Computed values

A (100)-oriented surface of Co₂Ga₂Sr in P4/nmm (thickness t = 10.4 Å) was studied in PBEsol, where its surface energy equals 1.2 J/m². Within r²SCAN+SOC, a (001)-oriented surface of Nb₂Ta in I4/mmm (thickness t = 14.8 Å) is found to have a density of states within about 0.2 eV of the Fermi level of 1.051 states/eV per atom. Within PBEsol, a (100)-oriented surface of NbSe₈Ta in P422 (thickness t = 11.8 Å) is found to have a surface energy of 0.2 J/m². Within r2SCAN, AgIrAu10 in P-1 is found to have a formation energy of 0.1 eV per atom. A (001) surface slab of B₂MoNi (thickness: approx. 13 Å, indexing: ordered cell, substitution: Co for outermost Ni) was studied in HSE12, where its density of states within about 0.2 eV of the Fermi level equals 0.213 states/eV per atom, its spin polarisation near the Fermi level equals 0.73 % and its largest spin moment on one atom equals 1.741 μB. Within r²SCAN+D4, a (110)-oriented surface of AgCu in P4/mmm (thickness t = 6.1 Å) is found to have a work function of 4.5 eV. Within SG4, a (11-20)-oriented surface of Cd₄S₃Te in R3m (thickness t = 8.5 Å) is found to have an electron affinity of 4.0 eV. When MnGa2O4 (Fd-3m) is measured, the ordered moment is 3.6 μB (cubic, for Mn, 4.2 K). Within BLYP, MnGa2O4 in Fd-3m (remark: not the ground state) is found to have a largest spin moment on one atom of 4.490 μB.